{"compound": "Ge", "space_group": "Fd-3m", "system": "Bi on Ge's site at the extrinsic stacking fault on (111), charge +1, relative to its site in the bulk", "method": "PBEsol on rescaled r²SCAN geometries (VASP)", "remark": "not checked against measurements", "site energy ΔE in a cubic (ABC) stacking environment, 1.2 Å from the central plane of the planar defect [eV]": -0.012, "relative energy of the site with local hexagonal stacking at a distance of 2.0 Å from the middle of the fault [eV]": -0.069}
{"compound": "SiC", "space_group": "P63mc", "system": "S on C's site at the triple Shockley stacking fault (5,3) on (0001), 4H polytype, Zhdanov numbers counted towards the Si face, charge 0, relative to its hexagonal site in the bulk", "method": "HSE06 on r²SCAN geometries (VASP)", "remark": "not checked against measurements; the charge may not stay on the guest; a lower structure may be missing", "segregation energy in a cubic-stacked layer 0.9 Å from the fault centre towards the cation face [eV]": -0.349, "relative energy of the site in a cubic-stacked layer 1.6 Å from the fault centre towards the anion-terminated face [eV]": -0.691, "relative energy of the site in a cubic-stacked layer 4.1 Å from the fault centre towards the anion-terminated face [eV]": -0.789}
{"compound": "GaAs", "space_group": "F-43m", "system": "Fe substituting for Ga at an intrinsic stacking fault (ISF) on (111), charge state 0, relative to its bulk site", "method": "PBEsol on rescaled r²SCAN geometries (VASP)", "remark": "not checked against measurements", "site energy at 0.4 Å from the fault center toward the cation face (hexagonal stacking) [eV]": -0.034, "site energy at 2.9 Å from the fault center toward the anion face (hexagonal stacking) [eV]": -0.034}